{"compound": "amorphous In2O3", "system": "reaction In-O + HF → In-F + H-O of one molecule with one In-O bond, at one 2.18 Å bond picked as typical, with the attacked In bonded to 6 O, and the leaving O to 4 In at angles of 102°, 104° and 128° to the bond", "method": "r2SCAN+rVV10", "remark": "this method missed its lab check on reaction energies; a learned potential made the glass; other bonds change too; the search is unsure in glasses with a metal; the molecule falls apart with no barrier", "ΔGr (T = 25 °C, pi = 1 bar for every gas) [eV]": 0.44, "ΔGr (T = 400 °C, pi = 1 bar for every gas) [eV]": 1.03, "ΔGr (T = 900 °C, pi = 1 bar for every gas) [eV]": 1.79}
{"compound": "Ruddlesden-Popper phase Ca3Zr2O7", "system": "(001) film at +2% biaxial strain, space group Cmc21, the ideal Ruddlesden-Popper cell's axes a ≤ b", "method": "r2SCAN+rVV10", "remark": "this method missed its lab check; r2SCAN+rVV10 missed a lab check of how strain shifts anatase's soft mode", "a-axis soft-mode frequency [1/cm]": 180, "frequency of the b-polarised soft phonon [1/cm]": 180, "frequency of the soft mode polarized along c [1/cm]": 90, "ratio of the soft-mode dielectric strength to the ionic permittivity along a": 0.19, "relative contribution of the soft mode to the lattice dielectric constant along b": 0.19, "ratio of the soft-mode dielectric strength to the ionic permittivity along c": 0.15}
{"compound": "amorphous In-Ga-Zn-O (In:Ga:Zn = 1:3:6)", "system": "O atom (bonded to 1 Ga and 3 Zn; 3.07 Å from the defect) at an O vacancy (charge +2; the missing O was bonded to 4 Zn; nearest metals Zn at 2.2 Å, Zn at 2.3 Å, Zn at 2.5 Å, Zn at 2.6 Å and Zn at 2.7 Å)", "method": "HSE06 on r2SCAN geometries", "remark": "such values missed their lab check; a learned potential made the glass", "¹⁷O C_Q [MHz]": 3.46}
{"compound": "MoCl5 on hydroxylated monoclinic ZrO2(-111) with 4.5 bridging OH per nm²", "system": "coverage 0.75 per nm², intact", "method": "r2SCAN+rVV10", "remark": "a bond of the surface opens", "distortion energy of the surface on adsorption [eV]": 3.33, "deformation energy of the adsorbate [eV]": 1.60, "interaction energy between the deformed adsorbate and the deformed surface [eV]": -8.21, "non-local van der Waals contribution to the adsorption energy [eV]": -0.65, "change in zero-point energy upon adsorption [eV]": 0.03, "ω_max of the adsorbate (harmonic) [1/cm]": 400}
{"compound": "amorphous SiO2 with 4.1 OH per nm²", "system": "reaction O-H* + Hf(OiPr)4 → O-Hf(OiPr)3* + iPrOH (Hf(OiPr)4 = tetraisopropoxohafnium), 1.45 nm² cell", "method": "r2SCAN+rVV10", "remark": "one patch of a glass that a learned potential made; the slab has a lower form", "length of the Hf-O bond created by the reaction, measured in the product [Å]": 1.96}
{"compound": "diamond-cubic Ge", "space_group": "Fd-3m", "system": "complex formed by the vacancy and the vacancy, at the measured lattice, charge -3, spin 1/2, about C1 symmetry, nucleus: Ge with 3 Ge at 2.49 to 2.53 Å, 4.29 Å from the atom with the most spin", "method": "PBEsol on HSE06 geometries", "remark": "probably depends on the cell's size; sensitive to the k-mesh; rough, as it's sensitive to the k-mesh; the isotropic part lacks core polarization", "⁷³Ge Fermi contact hyperfine interaction [MHz]": -1.70, "⁷³Ge anisotropic hf coupling A_aniso (A∥ = A_iso + 2A_aniso) [MHz]": -0.55}
{"compound": "a-Si3N4 with 4.3 NH2/nm² and 4.3 NH/nm²", "system": "MoCl5 adsorbed on a full inhibitor layer of butanoic acid (bound by nPrCOOH + NH2* → C4H7O2* + NH3; 4.3 per nm²), 1.16 nm² cell", "method": "transition-state theory on HSE06-D3(BJ)//r2SCAN+rVV10", "remark": "not checked against measurements; its electronic state is in doubt; one patch of a glass that a learned potential made; the slab has a lower form; with estimated vibrations", "activation energy for molecular desorption from the Arrhenius equation at 400 °C [eV]": 0.48, "base-10 logarithm of the rate constant for desorption of the intact molecule in s⁻¹ at 250 °C": 11.9, "base-10 logarithm of the rate constant for desorption of the intact molecule in s⁻¹ at 400 °C": 13.0}
{"compound": "gaseous HfCpCl2⁻", "system": "singlet, anion of: dichloro(cyclopentadienyl)hafnium", "method": "ωB97X-D3(BJ)", "remark": "a ground state's spin is unsure", "Cl-Hf-Cp angle (max.) [deg]": 128}